DFT results

compound & space group & system & method & computed smallest direct gap [eV] & experimental value \\
\hline
Al2GaP2As & Imm2 & (010) surface, 11.7 Å film & PBEsol+D3(BJ) & 1.539 & - \\
AlCoO3 & #148 & - & LDA & 1.193 & - \\
wurtzite BeSe & P63mc & (11-20) surface, 14.6 Å film & GGA-PBE & 3.102 & bulk BeSe (zincblende, F-43m): smallest direct gap 5.5 eV (direct gap at zone centre) \\
SnSSe & P63mc & sheet, 1 layer & PBE+D3(BJ) & 1.396 & - \\